Calculated properties

| Crystal | Symmetry | System | Functional | Remark | Result |
|---|---|---|---|---|---|
| niobium tin carbide MAX phase | - | r²SCAN geometry | PBEsol + Boltzmann transport with a constant relaxation time | the same calculation in r2SCAN missed its lab check on Hall coefficients for a constant mean free path; a component's sign depends on the scattering that is assumed | low-field Hall coefficient R_0 for H ∥ a at T = 295 K -3.25 ×10⁻¹⁰ m³/C; low-field ordinary R_H (295 K, H ∥ c) -0.292 ×10⁻¹⁰ m³/C; direction-averaged initial slope dρ_H/dB of the ordinary Hall resistivity at 295 K (negative if electron-like) -2.27 ×10⁻¹⁰ m³/C |
| gas-phase dissociation InCpMe → InMe + Cp | - | - | r2SCAN-D4//ωB97X-D3(BJ) | not checked against measurements | bond dissociation energy D_0 1.28 eV |
| layered hexagonal phase of GaN with zirconium on 6.25% of the cation sites and a compensating cation-vacancy concentration of 2.08% of those sites, constrained to stay flat | - | zero external stress, random alloy modelled by one Ga₄₄Zr₃N₄₈ SQS | r2SCAN+rVV10 | - | mean Bader net atomic charge on gallium 1.70 e; mean Bader net atomic charge on zirconium 2.34 e; mean Bader net atomic charge on nitrogen -1.70 e |
| alpha-Al2O3 | R-3c | C on Al's site next to interstitial O, charge -1, C1 symmetry | RPBE at r2SCAN's lattice | - | shortest O–C bond length at the defect 1.170 Å |